Calculations on Cu(hfac)(cod) adsorbed on Al-terminated θ-CuAl2(001) precovered with 1.6 hfac per nm² (1.83 nm² cell, cod: 1,5-cyclooctadiene, hfac: hexafluoroacetylacetonate) with rev-vdW-DF2 (remark: the surface itself rearranges; the layer rearranges into a higher form than its reference, and a lower one may exist; an adsorbed state may be short-lived; it may split as it lands) yield a smallest bond length between Cu of the adsorbate and Al of the surface of 2.44 Å, a smallest bond length between O of the adsorbate and Al of the surface of 1.82 Å, a smallest bond length between C of the adsorbate and Al of the surface of 2.17 Å, a r_max(Cu–C), adsorbate-internal bonds of 2.31 Å, a longest C–C bond in the adsorbed species of 1.54 Å and a r_max(O–C), adsorbate-internal bonds of 1.42 Å.